DFT results

Calculations on wurtzite AlN with Mg on 4.17% of the cation sites and Ge on 4.17% of the cation sites (stress-free, one quasi-random Al44Mg2Ge2N48 cell, single domain) with PBEsol (remark: the same calculation in r2SCAN+rVV10 missed its lab check) yield a d33 of 6.0 pm/V, a d31 of -2.5 pm/V, a d15 of -3.2 pm/V and a clamped-film piezoelectric coefficient d33,f along c of 4.50 pm/V.